Computed values

cadmium sulfide (CdS<sub>2</sub>) (space group Pnnm)
functional: r2SCAN
formation energy: -0.46 eV/atom

Ni(IO3)2 (space group P3)
functional: r2SCAN
formation energy: -0.50 eV/atom
measured: Ni(IO3)2 (phase not stated): formation enthalpy = -124.5 kcal/mol (298 K)

magnesium zirconium silicide (Mg<sub>3</sub>Zr<sub>4</sub>Si<sub>2</sub>) (space group Amm2)
functional: r2SCAN
formation energy: -0.32 eV/atom

Ba<sub>4</sub>Ge<sub>3</sub>O<sub>10</sub> (space group P2/c)
functional: r2SCAN
formation energy: -2.54 eV/atom

gallium niobium selenide (GaNb<sub>4</sub>Se<sub>8</sub>) (space group R3m)
functional: r2SCAN
formation energy: -0.98 eV/atom

LSO (Lu<sub>2</sub>SiO<sub>5</sub>)
functional: r2SCAN
formation energy: -3.62 eV/atom

MnNi<sub>8</sub>Ga<sub>7</sub> intermetallic (space group Pmmm)
functional: r2SCAN
formation energy: -0.36 eV/atom

Li3Sr8Cu2Si4I2Cl3 (space group R-3m)
functional: r²SCAN+rVV10
formation energy: -1.15 eV/atom

Li<sub>2</sub>VO<sub>3</sub>(OH) (space group P2<sub>1</sub>)
functional: r²SCAN+rVV10
formation energy: -2.25 eV/atom

barium palladium hafnium oxide (Ba<sub>4</sub>Pd<sub>2</sub>HfO<sub>8</sub>) (space group Immm)
functional: HSE06
formation energy: -2.40 eV/atom

chromium tantalum molybdenum oxide (CrTa<sub>16</sub>Mo<sub>7</sub>O<sub>48</sub>) (space group Cm)
functional: r²SCAN+U
formation energy: -2.75 eV/atom

nickel aluminum germanide (Ni<sub>5</sub>AlGe<sub>3</sub>) (space group P6<sub>3</sub>/mcm)
functional: r2SCAN
formation energy: -0.19 eV/atom

tantalum sulfide (TaS<sub>2</sub>) (space group P-62c)
functional: vdW-DF-cx
formation energy: -1.12 eV/atom
measured: TaS2 (phase not stated): formation enthalpy = -84.6 kcal/mol (298 K)

thallium tantalum sulfide (TlTa<sub>2</sub>S<sub>4</sub>) (space group P2<sub>1</sub>/m)
functional: r2SCAN
formation energy: -1.06 eV/atom

copper magnesium nickel oxide (CuMg<sub>11</sub>Ni<sub>12</sub>O<sub>24</sub>) (space group P-1)
functional: r²SCAN+U
formation energy: -2.05 eV/atom

double perovskite NaLa<sub>2</sub>TaO<sub>6</sub>
functional: HSE06
formation energy: -3.19 eV/atom